Simulation summary

1. CoPt₃ (Pm-3m, No. 221), -1% isotropic strain within the (110) plane: PET-OMat-S (machine-learned potential) energy relative to the unstrained cell 3.170 meV/atom, mean in-plane stress, positive in tension -3.479 GPa
2. Ca3SiO (Imma), -4.5% biaxial strain in the (010) plane, other dimensions held: GAM energy relative to the unstrained cell 45.43 meV/atom, mean in-plane stress, positive in tension -8.309 GPa
3. Ti₂CuAl₂ (I4mm, No. 107), +2% biaxial (001) strain at constant perpendicular cell length: PET-MAD-S 1.6 (machine-learned potential) energy relative to the unstrained cell 8.991 meV/atom, mean in-plane stress, positive in tension 4.563 GPa
4. NbNi₂Al₈ (Immm, No. 71), +4.5% isotropic strain within the (100) plane: r2SCAN+rVV10 energy relative to the unstrained cell 33.89 meV/atom, mean in-plane stress, positive in tension 7.806 GPa
5. In₂Ga₂P₃As (Pm, No. 6), +1.5% isotropic strain within the (001) plane: optB88-vdW energy relative to the unstrained cell 4.331 meV/atom, mean in-plane stress, positive in tension 1.779 GPa
6. B-Ta₂O₅, uniaxial strain ∥ [100]: +0.75%: DFT-r2SCAN energy relative to the unstrained cell 0.509 meV/atom, uniaxial stress, positive in tension 2.011 GPa
7. GeSbTe₃ (P2₁/m, No. 11), shear strain of +0.75% between the [010] and [100] directions: r2SCAN+rVV10 energy relative to the unstrained cell 0.124 meV/atom, shear stress 0.129 GPa
8. BaBi₂Al₂O₇ (R32, No. 155), uniaxial strain ∥ [0001]: -1%: DFT-r2SCAN energy relative to the unstrained cell 0.525 meV/atom, uniaxial stress, positive in tension -0.738 GPa
9. InGa7Te2Se6 (P3m1), +0.8% biaxial strain in the (0001) plane: r2SCAN+D3(BJ) energy relative to the unstrained cell 1.024 meV/atom, mean in-plane stress, positive in tension 0.845 GPa
10. NbMoIr₆ (P-6m2, No. 187), +2.4% [1-100] uniaxial strain, lateral dimensions fixed: DFT-r2SCAN energy relative to the unstrained cell 15.29 meV/atom, uniaxial stress, positive in tension 13.63 GPa
11. YSi2 (P6/mmm), +2.25% shear strain between [1-100] and [11-20]: SOGGA (remark: doubtful: the k-mesh, or the interpolation on it, may be too coarse) energy relative to the unstrained cell -0.803 meV/atom, shear stress -0.351 GPa
12. Rh₁₀SnGe₅ (Pm, No. 6), +1.5% isotropic strain within the (001) plane: PET-OMat-S (machine-learned potential) energy relative to the unstrained cell 4.166 meV/atom, mean in-plane stress, positive in tension 2.968 GPa